First-principles data

RPBE//r2SCAN+rVV10 gives the etch step (*O)3SiBr + H2O(g) → (*O)2SiBr(OH) + *OH (H2O breaking the Si-O back bond) on α-cristobalite SiO2(101) slab terminated by 4.9 single Si–OH groups per nm² of surface (supercell cross-section 1.63 nm²) (remark: r2SCAN+rVV10 missed its lab check on barriers; a lower path may exist) an activation barrier (from the adsorbed state) of 2.05 eV, a transition-state energy (relative to the separated reactants) of 1.75 eV and a reverse barrier of 0.00 eV.
r2SCAN+rVV10 gives the reaction SiCl2(g) + Cl* → SiCl3* (insertion in a surface bond) at a surface Si atom on Cl-terminated Si(001)-(2×1) with one subsurface P atom directly below the reaction site (periodic surface cell, 2.36 nm²) (remark: not checked against measurements) an activation barrier (from the start of the path) of 0.15 eV, a transition-state energy (relative to the separated reactants) of -0.13 eV, a reverse barrier of 1.39 eV and an overall barrier (largest rise from any state to a later one) of 0.15 eV.
optB88-vdW//r2SCAN+rVV10 predicts that the reaction Hf(NMe2)4 → C8H23HfN4* + H* (by C-H scission; Hf(NMe2)4 = tetrakis(dimethylamido)hafnium) at a full inhibitor layer of (diethylamino)trimethylsilane (bound by SiMe3(NEt2) → SiC7H18N* + ½ H2; 2.0 per nm²) on clean W(110) (simulation cell cross-section 1.48 nm²) (remark: not checked against measurements; an unconfirmed saddle; its electronic state is in doubt; the inhibitors move aside, over an unknown barrier) has an activation barrier (from the adsorbed state) of 1.47 eV.
rev-vdW-DF2//r2SCAN+rVV10 gives the reaction GeH4(g) → GeH3* + H* (dissociative adsorption; GeH3 goes to the Ga atom and H to the N atom) at two bonded surface atoms (bare Ga and bare N) on clean GaN(11-20) (1.14 nm² cell) (remark: r2SCAN+rVV10 missed its lab check on barriers) an activation barrier (from the adsorbed state) of 0.64 eV, a transition-state energy (relative to the separated reactants) of 0.21 eV, a reverse barrier of 1.77 eV and an overall barrier (largest rise from any state to a later one) of 0.69 eV.
optB88-vdW//r2SCAN+rVV10 gives the reaction O-H* + HfCp2Cl2 → O-Hf(C5H5)Cl2* + CpH (HfCp2Cl2 = dichlorobis(cyclopentadienyl)hafnium) on a-HfO2 with a surface OH coverage of 6.7 per nm² (simulation cell cross-section 1.19 nm²) (remark: r2SCAN+rVV10 missed its lab check on barriers; one patch of a glass that a learned potential made) an activation barrier (from the adsorbed state) of 0.77 eV and a transition-state energy (relative to the separated reactants) of -0.73 eV.
rev-vdW-DF2//r2SCAN+rVV10 gives the ligand transfer F* + Si(CH3)4 → CH3* + SiF(CH3)3, which hands CH3 to a top La atom (originally bonded to 9 F) on (0001) LaF3 (1.33 nm^2 surface supercell) (remark: r2SCAN+rVV10 missed its lab check on barriers) an activation barrier (from the adsorbed state) of 2.13 eV and a transition-state energy (relative to the separated reactants) of 1.76 eV.
HSE06-D3(BJ)//r2SCAN+rVV10 gives the reaction SiH2Cl2(g) → SiH2Cl* + Cl* (dissociative adsorption) at the two atoms of one dimer (bare Si and bare Si) on otherwise H-covered Si(001)-2×1, with one As atom just under the site (2.36 nm² cell) (remark: r2SCAN+rVV10 missed its lab check on barriers; a barrierless path may exist) an activation barrier (from the adsorbed state) of 0.30 eV, a transition-state energy (relative to the separated reactants) of -0.25 eV, a reverse barrier of 1.38 eV and an overall barrier (largest rise from any state to a later one) of 0.30 eV.
HSE06-D3(BJ)//r2SCAN+rVV10 predicts that the reaction Mo(PhEt)2 → Mo(PhEt)* + PhEt (Mo(PhEt)2 = bis(ethylbenzene)molybdenum) on amorphous Si3N4 with 4.3 NH2 and 4.3 NH per nm² (1.16 nm² cell) (remark: r2SCAN+rVV10 missed its lab check on barriers; a lower path may exist; crowded by its periodic images; from a constrained structure, not a true saddle; its edge-sharing tetrahedra may be unusually reactive; one patch of a glass that a learned potential made; the slab has a lower form) has an activation barrier (from the adsorbed state) of 1.87 eV.